Simulation summary

r2SCAN on HSE06 geometries predicts that Pt_Ti in rutile (TiO2) (charge +2, spin 1, about C1 symmetry, nucleus: Ti with 6 O at 1.81 to 2.14 Å, 2.14 Å from the atom with the most spin, mean of 2 alike) (remark: not checked against measurements) has a quadrupole coupling eQVzz/h of ⁴⁷Ti of -21.5 MHz.